First-principles data

MgGe3Br8 (R-3m)
functional: r2SCAN+rVV10 shifted to the HSE06 gap
n$_{∞}$: 2.29
optical permittivity ε$_{opt}$: 5.23
refractive index n (λ = 589 nm): 2.42
long-wavelength Δn: 0.096
Δn(589 nm): 0.115
reciprocal dispersive power: 13

Sr$_{3}$Mn$_{2}$GaO$_{9}$ (P$\bar{3}$m1)
functional: HSE06
theoretical energy gap for one spin direction: 1.99 eV

MgAg4Zn5 (P4/mmm)
functional: r2SCAN
avg. Bader charge (Mg): 1.55 e
avg. Bader charge (Ag): -0.35 e
avg. Bader charge (Zn): -0.03 e

Eu2OCl3 (C2/m)
functional: r2SCAN
O local moment: -0.09 μB